Calculated properties

## RbSrTmBr₆ [No. 163]
r2SCAN+rVV10 results
valence-band separation E_v1 − E_v2: 0.00 eV

## Ba₂Se [No. 164]
r2SCAN+rVV10 results
absorption cross section per unit volume of a small sphere in water from 400 to 700 nm: 10 μm²/μm³
absorption cross section per unit volume of a small sphere in water from 700 to 1350 nm: 15 μm²/μm³

## Rh2GeAs [P21/m]
DFT (r2SCAN) results
average interband ε₂ between 800 and 2500 nm: 14

## MnRhTeO₆ [No. 163]
r2SCAN+U results
spontaneous magnetization: 0.46 T
degree of spin polarisation at the Fermi energy: 100 %